## CoGa2 (Cmcm)
DFT (r2SCAN) results
resistivity times mean free path along worst axis: 67.9 ×10⁻¹⁶ Ω m²